Computed values

Crystal	Symmetry	System	Method	Remark	Result	lab value
SnGe	P3m1	(11-20) surface, 6.5 Å film, hydrogen-capped	DFT-PBE	-	electron affinity χ 3.55 eV	-
B2 AlPd (110) surface	-	slab thickness = 6.5 Å	optB88-vdW	doubtful: it includes the strain energy of another functional's geometry	surface energy per unit area 1.33 J m-2	-
BInP2 (11-20) surface	R3m	slab thickness = 7.3 Å	DFT-PBEsol	-	E_vac − E_VBM 5.01 eV	-
PdTe2 (palladium ditelluride)	P-3m1	(10-10) surface, slab thickness = 17.7 Å	DFT-PBE	-	density of states within about 0.2 eV of the Fermi energy 0.441 states/eV per atom	-
MgO2Zn	Pmn21	+2% (001) biaxial strain ({0001} of the parent hexagonal lattice)	DFT-PBEsol	-	unit-cell parameter a 3.334 angstrom; unit-cell edge length b 5.719 angstrom; unit cell dimension c 5.035 angstrom	-
CrN5Ti3Zr	Cm	-	LAK	doubtful: the k-mesh, or the interpolation on it, may be too coarse	density of states within about 0.4 eV of the Fermi energy 0.397 states/eV per atom	-
InN3Sc2	C2/m	-	PET-OMat-S (machine-learned potential)	-	E_f -1.20 eV per atom	-
2H-gold (10-10) surface	-	slab thickness = 15.1 Å	EAM (force field)	-	surface energy per unit area 1.28 J m-2	Au (Fm-3m): mean surface energy 1.4 J/m² (solid-vapor)
HfGeO4 (hafnium germanate)	Cmmm	-	HSE06@PBE	-	theoretical bandgap 3.42 eV	-
MoTe8W3	P-6m2	V(Te)^× center (site 3 of 4), 36-site supercell, all Δμ = 0 relative to the elemental phases	rev-vdW-DF2	-	defect formation energy 2.79 eV	-
SSeTe4Zn6	C222	-	GLLB-SC	-	directional harmonic mean hole mass ⟨1/m_h*⟩⁻¹ 0.230 m_e	-
AgF2Li (110) surface	I-42d	slab thickness = 3.7 Å	PET-OMat-S (machine-learned potential)	-	surface energy per unit area 0.21 J m-2	-
Al2MgN4Ti	P-6m2	-	PET-OMAD-S (machine-learned potential)	-	bulk modulus 187 GPa	-
TiAg3	Pm-3m	(111) surface, 9.4 Å film	LDA (VWN)	-	density of states within about 0.2 eV of the Fermi energy 1.295 states/eV per atom; spin polarization near the Fermi level 51.73 %; maximum local spin moment 1.282 μ_B	-
NiRu	-	(101) slab, ≈8-Å-thick layer, film plane {111} in the underlying cubic frame, outermost Ni exchanged for Ag	PBE+SOC	-	density of states within about 0.2 eV of the Fermi energy 1.381 states/eV per atom	-
Ga12Te9SeS2	P31m	-	PET-MAD-S 1.6+D3(BJ) (machine-learned potential)	-	Voigt–Reuss–Hill shear modulus 17.67 GPa; aggregate Young's modulus Y (VRH) 43.75 GPa; highest phonon frequency at q = 0 for the cell used in the calculation 299.5 cm⁻¹; excess enthalpy over a mechanical mixture of P3m1 Ga4Te3Se and P3m1 Ga4Te3S -0.659 meV/atom; isotropic Poisson ratio (VRH) 0.238	-